SrCaGe₂Se₄ (P2/m, No. 10), +2.4% isotropic strain within the (001) plane by r2SCAN+rVV10 => calculated electronic band gap 1.49 eV
Cu3AsS4 (I-42m) by DFT (r2SCAN) => lattice parameter along the a axis 5.258 Å, cell parameter along the c axis 10.48 Å, crystallographic density Dx 4.512 g/cm³, average nearest-neighbour interatomic distance 2.268 Å, shortest bond length from Cu to its first coordination sphere 2.270 Å, longest Cu bond length in the first coordination shell 2.298 Å; vs expt.: a = 5.289 Å, density 4.4 g/cm³ (luzonite, specific gravity of mineral)